Simulation summary

Q: What does PBEsol give for the band of the bend of OH bonded to Zn (one mode per cell) at the reacting site before the step Zn-O-H* + HfCl4 → Zn-O-HfCl3* + HCl (earlier: ZnMe2 binds at O-H and loses Me as CH4, then H2O replaces the grafted group's Me with OH, releasing CH4) on hydroxylated (101) face of α-cristobalite SiO2 with 4.9 OH nm⁻² present as single silanols (A_cell = 1.6 nm²) (remark: not checked against measurements)?
A: The infrared intensity (per cell, field normal to the surface) is 14 km/mol.